Formula, Symmetry, Method, Atomic volume [Å³/atom]
MgCuInSn, P3m1, r2SCAN+SOC, 21.9